Within optPBE-vdW, the (110) Al$_2$FeMn surface in Fm$\bar{3}$m (8.2 Å thin film) is found to have a specific surface energy of 1.75 J/m².

Within PBEsol, the (010) C$_4$MoTi$_2$W surface in C2/m (7.6 Å thin film) is found to have a specific surface energy of 3.38 J/m².

Within r2SCAN, the (11$\bar{2}$0) NSnY$_2$ surface in R$\bar{3}$m (7.0 Å thin film) is found to have a specific surface energy of 1.21 J/m².

A neutral scandium vacancy (site 1 of 2) in InN$_8$Sc$_3$Y$_4$ in P2/m (calculated in a cell of 32 atoms) was studied in r2SCAN+D3(BJ), where its calculated largest energy gap near the Fermi level equals 0.800 eV and its calculated energy of the lowest unoccupied state relative to the highest occupied state equals 0.000 eV.

Within r2SCAN, the (001) surface of NaSO4 in P-1 (11.5 Å film) is found to have a CBM depth below vacuum of 3.06 eV.

A neutral mercury vacancy (next to 1 S and 3 Se) in Cd$_4$Hg$_3$S$_6$Se in R3m (42-site supercell, all Δμ = 0 relative to the elemental phases) was studied in BEEF-vdW (remark: doubtful: it includes the strain energy of another functional's geometry), where its defect formation enthalpy ΔH$_f$ equals 1.16 eV.

Within BEEF-vdW, Ag$_2$BiIn$_4$SbTe$_4$ in C222 is found to have a cell volume per atom of 37.3 Å3/atom.

A neutral nitrogen vacancy (site 1 of 7) in Al$_3$InN$_7$Sc$_3$ in Cm (42-site supercell, all Δμ = 0 relative to the elemental phases) was studied in OFR2 (remark: doubtful: it includes the strain energy of another functional's geometry), where its defect formation enthalpy ΔH$_f$ equals 3.70 eV.

Within PBEsol, a neutral native tungsten interstitial in CHfW in P31m (27-site supercell, all Δμ = 0 relative to the elemental phases) is found to have a defect formation enthalpy ΔH$_f$ of 6.82 eV.

the (010) CdCuGaS$_3$ surface in Cm (5.7 Å thin film) was studied in HSE12s, where its calculated smallest direct gap equals 2.496 eV.

Ag$_2$Ba in P6/mmm was studied in r2SCAN, where its formation enthalpy equals -0.29 eV/atom.

Within BLYP, the (110) H$_6$OsSr$_2$ surface in Fm$\bar{3}$m (8.0 Å thin film) (remark: doubtful: it includes the strain energy of another functional's geometry) is found to have a specific surface energy of 0.63 J/m².

Within r2SCAN, a neutral indium-on-aluminum antisite (site 1 of 3) in Al$_5$InSc$_6$ in Immm (calculated in a cell of 24 atoms) is found to have a mean radial shift ⟨Δr⟩ of the defect's first neighbours (negative if inward) of 0.043 Å and a max. displacement of host atoms of 0.050 Å.

Within r2SCAN+SOC, the (100) Ge$_2$HfTi$_2$ surface in P4/mbm (10.4 Å thin film) is found to have an average DOS within approximately ±0.2 eV of the Fermi level of 0.877 states/eV per atom.

The (11-20) surface of SrIn2P2 in R-3m (6.1 Å film) was studied in HSE06, where its IP equals 3.82 eV.

The (100) surface of MnAl in Pmma (8.5 Å film) was studied in PET-OMat-S (machine-learned potential), where its specific surface energy equals 1.59 J/m².